First-principles data

* Ba₃P₆O₆N₈ in P-3, O vacancy (V_O): HSE06 charge-state transition level (+2/+1) referenced to the VBM 0.59 eV, charge-state transition level (+2/+1) under the CBM 5.44 eV, charge-state transition level (+1/0) referenced to the VBM 1.02 eV, charge-state transition level (+1/0) under the CBM 5.00 eV
* beta-Si3N4 in P63/m, Ge on Si's site next to P on Si's site: PBE0 (remark: Ge_Si–P_Si(-3) has rearranged away from the named sites; some electrons of Ge_Si–P_Si(-3) may be the host's own) charge-state transition level (−1/−3) referenced to the VBM 5.41 eV
* BaSe₂ (barium diselenide) in C2/c, Cl incorporated on the Se sublattice (Cl_Se): r²SCAN+rVV10 with HSE06 band edges charge-state transition level (+1/−1) referenced to the VBM 0.62 eV, charge-state transition level (+1/−1) under the CBM 1.02 eV
* ZnO (zinc oxide), defect pair of Ag incorporated on the Zn sublattice and Na incorporated on the Zn sublattice (Ag_Zn–Na_Zn): HSE06 charge-state transition level (0/−1) referenced to the VBM 0.66 eV, charge-state transition level (0/−1) under the CBM 1.88 eV, charge-state transition level (−1/−2) referenced to the VBM 1.84 eV, charge-state transition level (−1/−2) under the CBM 0.69 eV
* alpha-As2Te3 in C2/m, O on Te's site, site 4i at 0.28 0 0.34: r²SCAN+rVV10 with HSE06 band edges (remark: further charges may be stable) charge-state transition level (0/−2) referenced to the VBM 0.64 eV, charge-state transition level (0/−2) under the CBM 0.12 eV
* 4H-silicon carbide in P6₃mc, defect pair of Sc incorporated on the Si sublattice and Ti incorporated on the Si sublattice (Sc_Si–Ti_Si): HSE06 charge-state transition level (0/−1) referenced to the VBM 0.43 eV, charge-state transition level (0/−1) under the CBM 2.71 eV
* KTlO₂ in R-3m, Tl interstitial (Tlᵢ): HSE06 charge-state transition level (+3/+1) referenced to the VBM 1.54 eV, charge-state transition level (+3/+1) under the CBM 0.54 eV
* 3R-WS2 in R3m, Re on W's site: r²SCAN+rVV10 with HSE06 band edges charge-state transition level (+1/0) referenced to the VBM 1.09 eV, charge-state transition level (+1/0) under the CBM 0.52 eV, charge-state transition level (0/−1) referenced to the VBM 1.39 eV, charge-state transition level (0/−1) under the CBM 0.22 eV
* CaInF₅ in C2/c, Sm incorporated on the Ca sublattice (Sm_Ca): r²SCAN with HSE06 band edges (remark: 4f levels left out) charge-state transition level (+1/0) referenced to the VBM 5.60 eV, charge-state transition level (+1/0) under the CBM 1.77 eV
* SrSi₇N₁₀ in Pc, Si interstitial (Siᵢ): HSE06 charge-state transition level (+4/+3) referenced to the VBM 0.43 eV, charge-state transition level (+4/+3) under the CBM 4.89 eV, charge-state transition level (+3/+2) referenced to the VBM 0.89 eV, charge-state transition level (+3/+2) under the CBM 4.43 eV, charge-state transition level (+2/+1) referenced to the VBM 2.86 eV, charge-state transition level (+2/+1) under the CBM 2.46 eV
* HfZrO4 in Pc, Mg on Hf's site next to Sr on Hf's site, an ordered alloy: PBE0 (remark: the host may rearrange around Mg_Hf–Sr_Hf(+1)) charge-state transition level (+1/0) referenced to the VBM 1.17 eV
* Rb₂Ag₄S₃ in C2/m, Rb interstitial (Rbᵢ): r²SCAN with HSE06 band edges charge-state transition level (+1/0) referenced to the VBM 0.92 eV, charge-state transition level (+1/0) under the CBM 0.02 eV
* KNa₂O(OH) in I4mm, N incorporated on the O sublattice (N_O), Wyckoff site 2a, x = 0, y = 0, z = 0.36: r²SCAN with HSE06 band edges charge-state transition level (0/−1) referenced to the VBM 1.80 eV, charge-state transition level (0/−1) under the CBM 2.05 eV
* sinoite (disilicon dinitride oxide), As incorporated on the N sublattice (As_N): r²SCAN with HSE06 band edges (remark: further charges may be stable) charge-state transition level (+1/0) referenced to the VBM 1.01 eV, charge-state transition level (+1/0) under the CBM 5.60 eV, charge-state transition level (0/−2) referenced to the VBM 5.58 eV, charge-state transition level (0/−2) under the CBM 1.02 eV
* Ca3Ga2N4 in C2/c, Ga on N's site, site 8f at 0.12 0.33 0.02: HSE06 (remark: further charges may be stable) charge-state transition level (+4/+1) referenced to the VBM 0.83 eV, charge-state transition level (+4/+1) under the CBM 2.35 eV, charge-state transition level (+1/0) referenced to the VBM 1.27 eV, charge-state transition level (+1/0) under the CBM 1.91 eV, charge-state transition level (0/−1) referenced to the VBM 1.78 eV, charge-state transition level (0/−1) under the CBM 1.40 eV
* 1T-ZrSe2 in P-3m1, Al on Zr's site: HSE06 charge-state transition level (0/−1) referenced to the VBM 0.00 eV, charge-state transition level (0/−1) under the CBM 0.96 eV
* SnPO₃F (tin(II) monofluorophosphate) in P2₁/c, F vacancy (V_F): r²SCAN+rVV10 with HSE06 band edges charge-state transition level (+1/−1) referenced to the VBM 2.54 eV, charge-state transition level (+1/−1) under the CBM 1.91 eV
* SiSe2 in P21/c, Al on Si's site, site 4e at 0.36 0.2 0.36: HSE06 (remark: further charges may be stable) charge-state transition level (0/−1) referenced to the VBM 0.60 eV, charge-state transition level (0/−1) under the CBM 2.64 eV
* BaMo₃O₁₀ (barium trimolybdate) in P2₁/c, Mo interstitial (Moᵢ): r²SCAN with HSE06 band edges charge-state transition level (+6/+5) referenced to the VBM 1.51 eV, charge-state transition level (+6/+5) under the CBM 2.25 eV, charge-state transition level (+3/+2) referenced to the VBM 2.71 eV, charge-state transition level (+3/+2) under the CBM 1.05 eV
* ordered SiSe₀.₅S₁.₅ in Cm, Ni incorporated on the Si sublattice (Ni_Si): HSE06 charge-state transition level (0/−1) referenced to the VBM 1.27 eV, charge-state transition level (0/−1) under the CBM 2.22 eV, charge-state transition level (−1/−2) referenced to the VBM 2.34 eV, charge-state transition level (−1/−2) under the CBM 1.15 eV
* ordered Ga₀.₇₅Al₀.₂₅N in Cm, antisite N on the Al sublattice (N_Al): r²SCAN with HSE06 band edges charge-state transition level (+2/+1) referenced to the VBM 0.52 eV, charge-state transition level (+2/+1) under the CBM 3.21 eV, charge-state transition level (+1/0) referenced to the VBM 2.00 eV, charge-state transition level (+1/0) under the CBM 1.72 eV, charge-state transition level (0/−1) referenced to the VBM 2.24 eV, charge-state transition level (0/−1) under the CBM 1.49 eV
* wurtzite InAs in P63mc, Zn on In's site: r²SCAN+rVV10 with HSE06 band edges charge-state transition level (0/−1) referenced to the VBM 0.04 eV, charge-state transition level (0/−1) under the CBM 0.43 eV; vs experiment: InAs (F-43m): defect level above the valence band = 0.025 eV (for Zn, acceptor); InAs (zincblende, F-43m): defect level above the valence band = 0.01 eV (for Zn, shallow acceptor)
* Be2Ge2As3P in C2, Sb on Ge's site: DD-RSH-CAM charge-state transition level (+1/0) referenced to the VBM 1.30 eV, charge-state transition level (+1/0) under the CBM 0.04 eV
* WMoS4 in Amm2, Pm on W's site: HSE06 (remark: further charges may be stable; 4f levels left out) charge-state transition level (0/−1) referenced to the VBM 0.10 eV, charge-state transition level (0/−1) under the CBM 1.43 eV